Computed values

AuGaSe2 (C2/m) / PBE / density of states within about 0.2 eV of the Fermi energy: 0.433 states/eV per atom / average Fermi velocity: 6.351 10⁵ m/s
PdFePtNi (Pmmm) / LDA (VWN) / density of states within about 0.2 eV of the Fermi energy: 0.926 states/eV per atom / spin polarization near the Fermi level: -59.49 % / largest on-site spin moment: 3.121 Bohr magnetons
TiCoNiSi3 (R3m), +1% biaxial strain in the (0001) plane / revPBE / density of states within about 0.2 eV of the Fermi energy: 0.459 states/eV per atom
NiCu2Al (P2/m), under biaxial strain of +2.4% in the (010) plane / LDA / density of states within about 0.2 eV of the Fermi energy: 0.424 states/eV per atom / average Fermi velocity: 5.523 10⁵ m/s / strain energy: 9.806 meV atom⁻¹ / avg. in-plane stress (+ = tension): 5.786 GPa